{"formula": "zinc blende Al0.67Sc0.33N with As on 4.17% of the anion sites", "case": "σ = 0, single SQS configuration, Al32Sc16N46As2", "xc": "HSE06 on r2SCAN+rVV10 geometries", "remark": "this method missed its lab check", "calculated VBM–CBM gap (counting any defect levels) [eV]": 2.91}
{"formula": "ZrO2:Y,Gd (P21/c monoclinic), Y on 3.12% and Gd on 3.12% of cation sites, compensating vacancies on 1.56% of O sites", "case": "σ = 0, single SQS configuration, Zr30YGdO63", "xc": "HSE", "remark": "not checked against measurements; 4f levels left out", "calculated VBM–CBM gap (counting any defect levels) [eV]": 5.24}
{"formula": "B-doped rutile TiO2 with 1 B replacing Ti and 1 interstitial H per 16 formula units", "case": "lowest in energy of the arrangements tried, cell shape and volume relaxed, space group P1", "xc": "r2SCAN+rVV10", "remark": "not checked against measurements; the rutile cell can't hold a distortion that may lower it", "calculated VBM–CBM gap [eV]": 2.32}
{"formula": "wurtzite GaN with In on 8.33% of the cation sites", "case": "(0001) film at +1% biaxial strain, one quasi-random Ga44In4N48 cell, lowest unconstrained path found for polarization reversal in 48 formula units", "xc": "HSE06 on r2SCAN+rVV10 geometries", "calculated VBM–CBM gap (at the transition state) [eV]": 2.72}
{"formula": "layered hexagonal (held flat) AlN with Mg on 12.5% of the cation sites and Hf on 12.5% of the cation sites, with the dopants filling adjacent basal planes in turn", "case": "stress-free, Al36Mg6Hf6N48 cell", "xc": "HSE06 on r2SCAN+rVV10 geometries", "remark": "this method missed its lab check", "calculated VBM–CBM gap (counting any defect levels) [eV]": 3.88}
{"formula": "polar orthorhombic (Pca21) HfO2 with Sc on 6.25% of the cation sites and H on 3.12% of the anion sites", "case": "stress-free, one quasi-random Hf30Sc2O62H2 cell, uniform polarization reversal with the polar and spacer layers swapping roles", "xc": "HSE06 on r2SCAN+rVV10 geometries", "remark": "another path to the same state is lower", "calculated VBM–CBM gap (at the transition state) [eV]": 6.21}
{"formula": "wurtzite-type ZnS with cadmium substituted on 41.7% of the cation sites", "case": "fully relaxed, one Zn28Cd20S48 SQS, uniform switching through the layered hexagonal (P6_3/mmc) structure", "xc": "HSE06 on r2SCAN+rVV10 geometries", "calculated VBM–CBM gap (at the transition state) [eV]": 2.52}
{"formula": "tetragonal (P42/nmc) Hf0.5Zr0.5O2 with Tm on 6.25% of the cation sites and compensating vacancies on 1.56% of the O sites", "case": "stress-free, one quasi-random Hf15Zr15Tm2O63 cell", "xc": "HSE", "remark": "not checked against measurements; 4f levels left out", "calculated VBM–CBM gap (counting any defect levels) [eV]": 5.82}
{"formula": "TiO2 in the rutile structure with Ti partially replaced by Ga and W (2 and 1, respectively, in 16 formula units)", "case": "lowest-energy configuration found, zero stress, space group Fmm2", "xc": "HSE06 on r2SCAN+rVV10 geometries", "remark": "not checked against measurements", "calculated VBM–CBM gap [eV]": 3.44}
{"formula": "periodically repeated stack of (001)-oriented TiO2 and HfO2 layers on a common anatase lattice", "case": "2 + 1 cation planes per period, cell relaxed to zero stress, C2/c", "xc": "HSE06 on r2SCAN+rVV10 geometries", "remark": "not checked against measurements", "calculated VBM–CBM gap [eV]": 3.92}
{"formula": "wz-GaN:Ca,Hf with 16.7% Ca and 16.7% Hf as percentages of all cation sites", "case": "(0001)-oriented film at +2% epitaxial strain, biaxial, one Ga32Ca8Hf8N48 special quasirandom structure, uniform switching through the hexagonal layered (h-BN-type) phase", "xc": "HSE06 on r2SCAN+rVV10 geometries", "calculated VBM–CBM gap (at the transition state) [eV]": 2.47}
{"formula": "wurtzite AlN with Ga on 4.17% of the cation sites and Y on 4.17% of the cation sites", "case": "stress-free, one quasi-random Al44Ga2Y2N48 cell, lowest unconstrained path found for polarization reversal in 48 formula units", "xc": "HSE06 on r2SCAN+rVV10 geometries", "calculated VBM–CBM gap (at the transition state) [eV]": 4.66}
{"formula": "wurtzite-type ZnO with cadmium substituted on 25% of the cation sites", "case": "(0001) film, in-plane biaxial strain -2%, a single quasi-random Zn36Cd12O48 configuration, best (lowest) unconstrained path found for reversing P in 48 f.u.", "xc": "HSE06 on r2SCAN+rVV10 geometries", "calculated VBM–CBM gap (at the transition state) [eV]": 1.97}
{"formula": "bilayer of GaSe-type Ga2SeTe (Se-Ga-Ga-Te from the bottom) on ZrSe2 in AbC BaaB stacking", "case": "anion positions in capital letters, lowest plane first, strained to remove the lattice mismatch", "xc": "rev-vdW-DF2", "remark": "not checked against measurements; rough, as the gap is nearly or fully closed", "calculated VBM–CBM gap [eV]": 0.03}
{"formula": "Pca2₁ ZrO2 with 6.25% In on cation sites, compensated by vacancies on 1.56% of O sites", "case": "(001) film, in-plane biaxial strain +2%, a single quasi-random Zr30In2O63 configuration, best (lowest) unconstrained path found for reversing P in 32 f.u.", "xc": "HSE06 on r2SCAN+rVV10 geometries", "remark": "the saddle is unconfirmed", "calculated VBM–CBM gap (at the transition state) [eV]": 4.88}
{"formula": "two-layer MgI2 with antiparallel alignment and atomic planes ordered AbC AcB from bottom to top", "case": "site letters run upward through the stack, cations lowercase and anions uppercase", "xc": "HSE06 on r2SCAN+rVV10 geometries", "remark": "not checked against measurements", "calculated VBM–CBM gap [eV]": 4.49}
{"formula": "perovskite BaZrO3:Na,F (1 Na_Ba + 1 F_O per 8 f.u.)", "case": "most favourable arrangement found, vanishing stress tensor, Amm2", "xc": "GGA-PBEsol", "remark": "not checked against measurements; its symmetry isn't settled", "calculated VBM–CBM gap [eV]": 3.28}